Computed values

## In3GaNAs3 (No. 1), point defect Pb_Ga, substituted fraction x = 1/4
DFT (PBEsol) results
N(E) within ~0.4 eV of EF: 0.137 states/eV per atom